DFT results

[MS2] YbKSiS₄ (space group P2₁, no. 4): spin magnetic moment μ_S on the ytterbium atom = 0.75 Bohr magnetons